Formula  Symmetry  experiment  Theory  Remark  Calculated band-gap energy [eV]
InOBr  Pmmn  -  DSH  -  4.3
Co2Na2TeO6  C2/m  -  OFR2  doubtful: the cells may differ in a second way, such as a distortion that only some of them made, so their differences needn't come from the stated change  0.4
ordered Si0.5Ge0.5  P3m1  Si0.5Ge0.5 (alloy, amorphous): optical gap = 1.43 eV (film, hydrogenated a-Si,Ge:H, about 50 at.% Ge, magnetron sputtered, Tauc plot)  HSE06  -  1.0
FeSc3O6  Cmc21  -  GW (G₀W₀@r2SCAN)  not the ground state  4.0
CuMg3O4  Cmmm  -  AM05  -  0.0
Ir2BaBAs  I4mm  -  AM05  -  0.0
NbSSe  R3m  -  HISS  -  0.0
Cr3N2  R-3c  -  HSE06  -  0.0